Computed values

Within rev-vdW-DF2, ordered Sn₀.₅Ge₀.₅(110) in F4̄3m (H-passivated thin film, t = 6.6 Å) is found to have an ionization potential of 4.81 eV.
Within PBEsol, the (001) surface of SrCuO2 in Cmcm (4.0 Å film) is found to have an ionization potential of 4.29 eV.